CdAs2 (I4122), (100) surface; r²SCAN+rVV10; surface formation energy 0.7 J/m^2